Calculated properties

Within HSE06 on r²SCAN geometries, an O atom (of a hydroxyl; neighbours In at 2.05 Å (which has 5 O), In at 2.15 Å (6 O); H at 0.999 Å; 1.0 Å from the defect) at an O vacancy holding two H (charge +2; as one H on metal and a hydroxyl; the missing O was bonded to 3 In and 1 Zn; nearest metals Zn at 1.7 Å, In at 2.2 Å, In at 2.3 Å, In at 2.5 Å and Zn at 3.0 Å) in InGaZnO$_4$ in the amorphous phase (remark: such values missed their lab check; a learned potential made the glass) is found to have a ¹⁷O C_Q of 5.92 MHz and an EFG asymmetry parameter η of 0.36.
splitting of adsorbed cyclo[CH(SiCl$_3$)CHCHCHCH] into adsorbed Cp and adsorbed SiCl$_3$ on the Ni/Si-terminated (111) facet of NiSi was studied in r²SCAN+rVV10//rev-vdW-DF2 (remark: not checked against measurements), where its ΔE of reaction with adsorbates at infinite separation equals -0.78 eV.
Within r²SCAN+rVV10, adsorbed Ag cluster of size n = 5 on Ir(111) (energetically best arrangement flat on the substrate) is found to have a minimum intra-cluster Ag-Ag bond length of 2.81 Å, a minimum distance to surface Ir atoms of 2.72 Å, a net Bader charge of the cluster of 0.59 e, a cluster net spin magnetic moment from Hirshfeld analysis of 0.0 μB and an adhesion energy of the cluster to the support, without cluster relaxation energy (positive = attractive) of 8.90 eV.
Within r²SCAN+rVV10, the reaction O-Hf(MeCp)2(OMe)* + H2O → O-Hf(MeCp)2(OH)* + MeOH (co-reactant's ligand exchange; following O-H* + Hf(MeCp)2Me(OMe) → O-Hf(MeCp)2(OMe)* + CH4; the grafted Hf is bonded to one O of the surface) on hydroxylated α-cristobalite SiO$_2$(101) with 4.9 single silanols per nm² (lateral cell area of 1.63 nm²) is found to have a bond distance of the new Hf-O bond in the product state of 2.06 Å and a bond distance of the new H-O bond in the product state of 0.98 Å.
Within r2SCAN, ZnO (P63mc) with Sc on 6.25% of the Zn sites (2.6×10²¹ cm⁻³) (periodic array of neutral dopants, at the undoped r2SCAN lattice, no spin-orbit coupling) (remark: not checked against measurements) is found to have a Fermi energy above the conduction band edge for jellium doping of the pure host to the same electron density of 1.785 eV.
Within r2SCAN, NaCl-type GaN with 16.7% Mg and 8.33% Nb substitution on the cation sublattice (zero pressure, one Ga$_{36}$Mg$_8$Nb$_4$N$_{48}$ SQS) (remark: the same calculation in r2SCAN+rVV10 missed its lab check) is found to have an energy above the wurtzite phase of 602.3 meV per formula unit.
Within r²SCAN+rVV10, the reaction OH* + BuPO3H2 → O2P(OH)Bu* + H2O (BuPO3H2 = butylphosphonic acid) on model native oxide of Cu: Cu$_2$O(100), bridging OH coverage 5.6 per nm² (slab cell with a surface area of 1.43 nm²) is found to have a product-state length of the newly formed Cu–O bond of 1.89 Å.
The reaction GaCH3(g) → GaCH3* (adsorption of a growth species) on clean mixed-dimer GaP(001)-(2×4) surface (lateral cell area of 2.36 nm²) was studied in rev-vdW-DF2//r²SCAN+rVV10 (remark: not checked against measurements; a bond of the slab itself opens), where its adsorption energy (negative values indicate binding) equals -1.60 eV.
CF$_2$ on 4H-SiC(0001) terminated by one H atom per surface Si atom (coverage 1.02 per nm², reacted: CHF2 (with H from the surface, on Si)) was studied in RPBE-D3//r²SCAN+rVV10 (remark: not checked against measurements; other products may be lower), where its reaction energy for chemisorption from the gas, with reaction at the surface (negative = exothermic) equals -2.21 eV.
Within transition-state theory on optB88-vdW//r²SCAN+rVV10, the reaction MoO2Br2 → MoO2Br* + Br* at a full inhibitor layer of butanethiol (bound by BuSH → C4H9S* + ½ H2; 5.6 per nm²), less one molecule per cell, on clean TiN(100) surface (A = 1.78 nm², P = 10 Pa) (remark: not checked against measurements; from a constrained structure, not a true saddle; its electronic state is in doubt; the inhibitors move aside, over an unknown barrier; the reference layer relaxed to a lower form; the top may be a constrained point on the way into the layer; with estimated vibrations) is found to have a log10 of the first-order rate constant for reaction of the adsorbed species, in s⁻¹, at 400 °C of 8.1.
Within r2SCAN, an unsupported (110) film with a thickness of 2.83 nm, made of copper dialuminide (CuAl$_2$) [I4/mcm] (27 atomic planes, Al termination top and bottom, bulk-truncated d$_{12}$(Al–Cu) = 0.77 Å, 300 K, I ∥ [1-1-1]) (remark: not checked against measurements) is found to have a width-normalised ballistic conductance for a chemical potential shift of -0.2 eV of 30.0 G₀/nm, a width-normalised ballistic conductance for a chemical potential shift of -0.1 eV of 30.5 G₀/nm, a width-normalised ballistic conductance for a chemical potential shift of +0.1 eV of 30.4 G₀/nm and a width-normalised ballistic conductance for a chemical potential shift of +0.2 eV of 29.7 G₀/nm.
Within r2SCAN, As on Si's site next to Se on Si's site in diamond cubic Si [Fd-3m] (net spin 0 μB at charge +1 and 1 μB at charge 0) (remark: depends on the cell's size) is found to have an offset ΔQ of the potential energy curve minima for charge states +1 and 0 of 0.62 amu^½ Å and a largest shift in atomic position between the relaxed +1 and 0 charge states of 0.05 Å.